Computed values

4H-silicon carbide (space group P6<sub>3</sub>mc), Ca on the C site, 4H polytype, hexagonal (h) C site, charge -1, 1 unpaired electron, Ca relaxed off the site, no free-carrier scattering, 1e20 defects/cm³, averaged over directions by r2SCAN + T-matrix and Boltzmann transport (remark: this method missed its lab check on dopants that give free carriers; the defect's scattering is probably a little low; leaves out scattering by the defect's spin or reorientation; rough, as an atom is too loosely held to be harmonic; its structure depends on the supercell's size) -> κ<sub>L</sub> (300 K, boundary MFP 20 nm) 21.4 W m⁻¹ K⁻¹, κ<sub>L</sub> (300 K, boundary MFP 100 nm) 40.9 W m⁻¹ K⁻¹, κ<sub>L</sub> (300 K, boundary MFP 1000 nm) 71.3 W m⁻¹ K⁻¹
AlN (aluminum nitride), Fe on the Al site, neutral defect with 5 unpaired electrons, concentration 1 × 10²⁰ cm⁻³, directionally averaged by r2SCAN + T-matrix and Boltzmann transport (remark: this method missed its lab check; leaves out scattering by the defect's spin or reorientation) -> lattice thermal conductivity κ<sub>L</sub> at 300 K in the mass-only approximation for defect scattering 229 W m⁻¹ K⁻¹, κ<sub>lat</sub> at 300 K with the defect modeled as a pure force-constant perturbation 294 W m⁻¹ K⁻¹